{"formula": "wurtzite GaN", "case": "Ga vacancy neighboring a Si atom occupying a Ga lattice site, charge 0, spin 1, about C1 symmetry, nucleus: Ga with 4 N at 1.93 to 1.95 Å, 1.93 Å from the atom with the most spin", "xc": "PBEsol on HSE06 geometries", "remark": "the ground state is unsure; the isotropic part lacks core polarization", "isotropic ⁶⁹Ga hyperfine coupling a [MHz]": -39.3, "axial ⁶⁹Ga hyperfine coupling b (A∥ = a + 2b) [MHz]": 1.73}
{"formula": "beta-Ga2O3", "sg": "C2/m", "case": "Mg on Ga's site, charge +1, spin 1, on the Ga site with 6 O at a mean 2.00 Å, about C1 symmetry, nucleus: Ga with 4 O at 1.82 to 1.90 Å, 4.3 Å from the atom with the most spin, mean of 2 alike", "xc": "PBEsol on HSE06 geometries", "remark": "the isotropic part lacks core polarization", "isotropic ⁶⁹Ga hyperfine coupling a [MHz]": -18.2, "axial ⁶⁹Ga hyperfine coupling b (A∥ = a + 2b) [MHz]": 0.52}
{"formula": "InGaZnO4", "sg": "P2/m, no. 10", "case": "Ir atom occupying a Ga lattice site, Ga and Zn ordered in rows, charge +1, spin 1/2, about Cs symmetry, nucleus: Ga with 5 O at 1.85 to 2.20 Å, 3.43 Å from the atom with the most spin, mean of 2 alike", "xc": "HSE06", "remark": "the isotropic part lacks core polarization", "isotropic ⁶⁹Ga hyperfine coupling a [MHz]": 93.5, "axial ⁶⁹Ga hyperfine coupling b (A∥ = a + 2b) [MHz]": 6.12}
{"formula": "zinc-blende GaP", "sg": "F-43m, no. 216", "case": "P vacancy neighboring the Ga vacancy, charge -1, spin 1/2, about Cs symmetry, nucleus: Ga with 3 P at 2.33 to 2.34 Å, with the most spin, mean of 2 alike", "xc": "HSE06", "remark": "this charge is never the stable one; the isotropic part lacks core polarization", "isotropic ⁶⁹Ga hyperfine coupling a [MHz]": 249, "axial ⁶⁹Ga hyperfine coupling b (A∥ = a + 2b) [MHz]": 44.5}